Computed values

At the PET-OMat-S (machine-learned potential) level, Cu6BiPS8 (F-43m) shows a transverse speed of sound in a polycrystal of 1.974 km/s and an elastic Debye temperature of 247.7 K.
According to MACE-MPA-0 (machine-learned potential), tetragonal Ca4K4As3P (I4mm, tetragonal) has a transverse speed of sound in a polycrystal of 2.090 km/s and an elastic Debye temperature of 218.1 K.
At the PBEsol level, tetragonal Ni2PdPtFe2 (P4/mmm, tetragonal) shows a transverse speed of sound in a polycrystal of 2.745 km/s and an elastic Debye temperature of 395.9 K.
At the PBEsol level, tetragonal Yb4H4Br3Cl (I4mm, tetragonal) shows a transverse speed of sound in a polycrystal of 1.536 km/s and an elastic Debye temperature of 192.2 K.
According to PET-OMat-S (machine-learned potential), orthorhombic PdV2Ta6 (Immm, orthorhombic) has a transverse speed of sound in a polycrystal of 1.823 km/s and an elastic Debye temperature of 238.8 K.
According to PBEsol, cubic Al3MgPd4 (Im-3m, cubic) has a transverse speed of sound in a polycrystal of 2.478 km/s and an elastic Debye temperature of 341.8 K.
According to optPBE-vdW, Mg2TaN3 (C2/m) has a transverse speed of sound in a polycrystal of 4.403 km/s and an elastic Debye temperature of 659.1 K.
At the MACE-MPA-0 (machine-learned potential) level, monoclinic In3AlZn4La4 (Pm, monoclinic) shows a transverse speed of sound in a polycrystal of 2.110 km/s and an elastic Debye temperature of 238.6 K.
At the r2SCAN level, NbMoC2 (P-62m) shows a transverse speed of sound in a polycrystal of 4.417 km/s and an elastic Debye temperature of 660.6 K.
According to PBEsol, tetragonal CdZnSr4Ge4O2S12 (P-4, tetragonal) has a transverse speed of sound in a polycrystal of 2.393 km/s and an elastic Debye temperature of 279.9 K.
At the MACE-MPA-0 (machine-learned potential) level, tetragonal Ni10Pd2Pt2CoMn (I4/mmm, tetragonal) shows a transverse speed of sound in a polycrystal of 2.788 km/s and an elastic Debye temperature of 401.7 K.
According to PET-OMat-S (machine-learned potential), orthorhombic Sc8C2Bi3Pb (Amm2, orthorhombic) has a transverse speed of sound in a polycrystal of 2.425 km/s and an elastic Debye temperature of 286.0 K.
According to MACE-MPA-0 (machine-learned potential), tetragonal Pd6ScY3Mg2 (I4mm, tetragonal) has a transverse speed of sound in a polycrystal of 2.121 km/s and an elastic Debye temperature of 263.7 K.
According to PET-OMat-S (machine-learned potential), orthorhombic Ag2CuCo7 (Amm2, orthorhombic) has a transverse speed of sound in a polycrystal of 2.071 km/s and an elastic Debye temperature of 298.3 K.
According to EAM (force field), orthorhombic AuWTa2 (Ama2, orthorhombic) has a transverse speed of sound in a polycrystal of 2.058 km/s and an elastic Debye temperature of 262.2 K.
According to PET-OMAD-S (machine-learned potential), trigonal GaInHf6N (P3m1, trigonal) has a transverse speed of sound in a polycrystal of 2.009 km/s and an elastic Debye temperature of 253.5 K.